Computed values

Formula  Case  Theory  Remark  HOMO energy relative to the polar Pca2_1 film, anion-aligned [eV]  E_CBM − E_CBM(polar Pca21 film), aligned at the anions [eV]
ZrO2 (T phase, P42/nmc symmetry)  epitaxially strained to the (101) plane of the polar phase at +3% biaxial strain, in its own lowest-energy orientation  HSE06 on r2SCAN+rVV10 geometries  not checked against measurements; the tetragonal cell is distorted, and is tetragonal only on average  -0.21  0.10